First-principles data

| Crystal | Symmetry | System | expt. | Theory | Remark | Result |
|---|---|---|---|---|---|---|
| CdSe (cadmium selenide) | - | (10-10) surface slab, film thickness ~11 Å | - | DFT-PBE | - | electron affinity 4.44 eV |
| Bi3Sb3Se2STe6 | - | isolated sheet | - | DFT-PBE | doubtful | electron affinity 4.07 eV |
| orthorhombic BaI2 | Pnma | (001) surface, 16.3 Å film | - | HSE06@PBE | - | calculated smallest direct gap 4.637 eV |
| GeSe (germanium selenide) | - | isolated sheet, biaxially strained in-plane by +0.75% | - | HSEsol | - | calculated widest gap near the Fermi level 0.981 eV; calculated gap between filled and empty levels 0.981 eV |
| TiMo(010) | Cmmm | film 13.8 angstroms in thickness | - | DFT-r2SCAN | - | density of states within about 0.2 eV of the Fermi level 1.060 states/eV per atom |
| rutile molybdenum dioxide | P42/mnm | point defect V_Mo^0, O-rich limit, 24-atom supercell | - | revPBE | doubtful: it includes the strain energy of another functional's geometry | formation energy -4.26 eV |
| h-BN-type magnesium oxide(11-20) | - | film 5.2 angstroms in thickness | MgO (Fm-3m): surface energy = 1.2 J/m² (298 K) | DFT-PBEsol | - | surface energy 1.25 J/m2 |
| Ga2AlAs3(11-20) | P3m1 | film 8.0 angstroms in thickness | - | DFT-r2SCAN | - | ionization energy 5.37 eV |